Calculated properties

Rh [#225], Mg_Rh–V_Rh pair, at the global minimum of its migration energy profile / DFT (PBEsol) (remark: this method missed its lab check) / defect relaxation volume: -2.5 Å^3
wurtzite GaN [#186], point defect Cu_Ga, minimum-energy configuration at every charge state / HSE06 hybrid DFT (remark: not checked against measurements) / relaxation volume in charge state -1 with the Fermi level at the valence band maximum: 1.6 Å^3 / relaxation volume in charge state -1 with the Fermi level at the conduction band minimum: -4.5 Å^3 / rate of change of the formation energy with equibiaxial tensile strain in (001), charge -1, Fermi level at the top of the valence band: -41 meV/% / slope of defect formation energy vs. tensile strain, uniaxial stress along [100], charge -1, Fermi level at the valence band edge: -14 meV/%
m-ZrO2, point defect Ga_Zr, minimum-energy configuration at every charge state / DD-r2SCAN (remark: not checked against measurements) / relaxation volume in charge state -1 with the Fermi level at the valence band maximum: -1.2 Å^3 / relaxation volume in charge state -1 with the Fermi level at the conduction band minimum: -1.5 Å^3 / rate of change of the formation energy with equibiaxial tensile strain in (001), charge -1, Fermi level at the top of the valence band: 103 meV/% / slope of defect formation energy vs. tensile strain, uniaxial stress along [100], charge -1, Fermi level at the valence band edge: -26 meV/%
Ga1 In1 O4 Zn1 [#10], Ga_Zn–Li_Zn pair, cation-ordered structure, lowest-energy configuration for each charge state / HSE06 hybrid DFT (remark: not checked against measurements) / relaxation volume ΔV_rel of the 0 charge state: -4.8 Å^3 / dE_f/dε for biaxial strain in the (001) plane, tension positive, q = 0: 31 meV/% / slope of defect formation energy vs. axial tensile strain, uniaxial stress in the [100] direction, q = 0: 12 meV/%
Ag [#225], point defect Al_Ag / r2SCAN meta-GGA / relaxation volume in a 216-site supercell: -2.5 Å^3 / shortest defect–Ag distance: 2.87 Å / Q_Bader(Al), defect atom: 0.98 e
C1 Si1 [#186], sulfur occupying the carbon site at a single Shockley fault with (3,1) stacking on the (0001) plane, 4H polytype, Zhdanov notation read towards the Si face, charge state 0 / r2SCAN (VASP) / relaxation volume at a bulk-like site far from the fault plane: 11.2 Å^3
As1 Ga1 [#216], substitutional Sb on the As site at the (111) intrinsic stacking fault, net charge 0 e / r2SCAN (VASP) / relaxation volume at a bulk-like site far from the fault plane: 11.2 Å^3
Hf1 O4 Zr1 [#7], point defect C_O, atomically ordered alloy, global-minimum geometry for each charge state q / r2SCAN meta-GGA (remark: not checked against measurements) / relaxation volume in charge state +3 with the Fermi level at the valence band maximum: 7.3 Å^3 / relaxation volume in charge state +3 with the Fermi level at the conduction band minimum: 13.6 Å^3
α-quartz SiO2 [P3221], B on Si's site next to P on Si's site, in its lowest form at each charge / r2SCAN meta-GGA (remark: not checked against measurements) / relaxation volume ΔV_rel of the 0 charge state: -14.0 Å^3 / dE_f/dε for biaxial strain in the (001) plane, tension positive, q = 0: 62 meV/% / lowest slope of formation energy vs. tensile strain among defect orientations, uniaxial stress along [100], charge 0: 21 meV/% / strain derivative of the defect formation energy for uniaxial stress along [100] (tensile strain positive), charge state 0, maximum over defect orientations: 32 meV/%
wurtzite AlN [P63mc], Ge on Al's site next to interstitial N, in its lowest form at each charge / DD-r2SCAN (remark: not checked against measurements) / relaxation volume in charge state -2 with the Fermi level at the valence band maximum: 14.0 Å^3 / relaxation volume in charge state -2 with the Fermi level at the conduction band minimum: 0.0 Å^3 / rate of change of the formation energy with equibiaxial tensile strain in (001), charge -2, Fermi level at the top of the valence band: -399 meV/% / dE_f/dε for uniaxial stress ∥ [100] (ε > 0 in tension, q = -2, E_F = E_VBM, min. over orientations): -176 meV/% / formation energy change per unit tensile strain under [100] uniaxial stress, highest value over orientations, q = -2, E_F at the valence band maximum: -74 meV/%
hexagonal La2O3, point defect Ge_La, minimum-energy configuration at every charge state / DD-r2SCAN (remark: not checked against measurements) / relaxation volume in charge state -3 with the Fermi level at the valence band maximum: 14.5 Å^3 / relaxation volume in charge state -3 with the Fermi level at the conduction band minimum: 13.1 Å^3 / rate of change of the formation energy with equibiaxial tensile strain in (001), charge -3, Fermi level at the top of the valence band: -366 meV/% / dE_f/dε for uniaxial stress ∥ [100] (ε > 0 in tension, q = -3, E_F = E_VBM, min. over orientations): -91 meV/% / formation energy change per unit tensile strain under [100] uniaxial stress, highest value over orientations, q = -3, E_F at the valence band maximum: -37 meV/%
ferroelectric orthorhombic HfO2, F_O–F_O pair, minimum-energy configuration at every charge state / HSE06 hybrid DFT (remark: the pair may not be bound; not checked against measurements) / relaxation volume in charge state +2 with the Fermi level at the valence band maximum: 1.7 Å^3 / relaxation volume in charge state +2 with the Fermi level at the conduction band minimum: 4.5 Å^3 / rate of change of the formation energy with equibiaxial tensile strain in (001), charge +2, Fermi level at the top of the valence band: -35 meV/% / slope of defect formation energy vs. tensile strain, uniaxial stress along [100], charge +2, Fermi level at the valence band edge: -50 meV/%
rock-salt TaC [Fm-3m], Ga on Ta's site / RPBE (remark: not checked against measurements) / defect relaxation volume: -0.4 Å^3 / formation energy sensitivity to equibiaxial tensile strain in the (001) plane, ∂E_form/∂ε: 13 meV/% / strain coefficient of the formation energy for uniaxial stress along [100], tension positive: 5 meV/%
diamond cubic Si, point defect La_i, at the global minimum of its migration energy profile / r2SCAN meta-GGA (remark: this method missed its lab check) / relaxation volume in charge state +3 with the Fermi level at the valence band maximum: 39.2 Å^3 / relaxation volume in charge state +3 with the Fermi level at the conduction band minimum: 30.7 Å^3
Al1 Ru1 [#221], oxygen trapped by the aluminum vacancy, O with 2 Al and 2 Ru neighbors, one Ru leaving its site to form the antisite Ru_Al / r2SCAN meta-GGA (remark: rough, from a coarse k-mesh) / defect relaxation volume: 2.6 Å^3
Mg1 O1 [#225], Li_Mg–V_O pair, minimum-energy configuration at every charge state / HSE06 hybrid DFT (remark: not checked against measurements) / relaxation volume in charge state -1 with the Fermi level at the valence band maximum: 2.5 Å^3 / relaxation volume in charge state -1 with the Fermi level at the conduction band minimum: -7.9 Å^3 / lowest (most negative or least positive) strain derivative of the formation energy among defect orientations, (001) biaxial tension, charge state -1, Fermi level at the valence band maximum: -37 meV/% / (dE_f/dε_∥)_max over orientations, (001) biaxial strain, tension positive, q = -1, E_F = E_VBM: -34 meV/% / dE_f/dε for uniaxial stress ∥ [110] (ε > 0 in tension, q = -1, E_F = E_VBM, min. over orientations): -18 meV/% / formation energy change per unit tensile strain under [110] uniaxial stress, highest value over orientations, q = -1, E_F at the valence band maximum: -16 meV/%
MnP-type NiSi [#62], point defect Ge_Ni / r2SCAN meta-GGA (remark: not checked against measurements) / defect relaxation volume: 9.2 Å^3 / formation energy sensitivity to equibiaxial tensile strain in the (001) plane, ∂E_form/∂ε: -175 meV/% / strain coefficient of the formation energy for uniaxial stress along [100], tension positive: 8 meV/%
face-centered cubic Al, point defect P_Al / r2SCAN meta-GGA (remark: the same calculation in PBEsol missed its lab check) / defect relaxation volume: -2.1 Å^3 / formation energy sensitivity to equibiaxial tensile strain in the (111) plane, ∂E_form/∂ε: 14 meV/% / strain coefficient of the formation energy for uniaxial stress along [100], tension positive: 4 meV/%
CoSi2 [Fm-3m], off-center W on Co's site / r2SCAN meta-GGA / relaxation volume in a 192-site supercell: 10.3 Å^3 / shortest defect–Si distance: 2.41 Å / distance of the W defect atom from the centre of its site: 0.71 Å / Q_Bader(W), defect atom: -0.15 e
CaF2 [Fm-3m], O on F's site next to interstitial H, in its lowest form at each charge / HSE06 hybrid DFT (remark: the pair may not be bound; an unsure charge correction; not checked against measurements) / relaxation volume in charge state +2 with the Fermi level at the valence band maximum: 17.7 Å^3 / relaxation volume in charge state +2 with the Fermi level at the conduction band minimum: 42.1 Å^3
rutile SnO2 [#136], Al_Sn–V_O pair, minimum-energy configuration at every charge state / HSE06 hybrid DFT (remark: not checked against measurements) / relaxation volume in charge state +1 with the Fermi level at the valence band maximum: -6.3 Å^3 / relaxation volume in charge state +1 with the Fermi level at the conduction band minimum: 2.5 Å^3 / rate of change of the formation energy with equibiaxial tensile strain in (001), charge +1, Fermi level at the top of the valence band: 100 meV/% / slope of defect formation energy vs. tensile strain, uniaxial stress along [100], charge +1, Fermi level at the valence band edge: 21 meV/%
C54 TiSi2, point defect H_i, at the global minimum of its migration energy profile / DFT (PBEsol) (remark: a rival form or path lies close; not checked against measurements) / defect relaxation volume: 2.2 Å^3
fcc Ni, point defect Si_Ni / RPBE (remark: this method missed its lab check) / defect relaxation volume: -0.8 Å^3 / formation energy sensitivity to equibiaxial tensile strain in the (111) plane, ∂E_form/∂ε: 13 meV/% / strain coefficient of the formation energy for uniaxial stress along [100], tension positive: 3 meV/%
Al3 Zr1 [#139], off-center Ni_Zr, tetragonal D0₂₃ phase, Pearson symbol tI16 / r2SCAN meta-GGA / relaxation volume in a 200-site supercell: -7.6 Å^3 / shortest defect–Al distance: 2.51 Å / distance of the Ni defect atom from the centre of its site: 0.75 Å / Q_Bader(Ni), defect atom: -1.88 e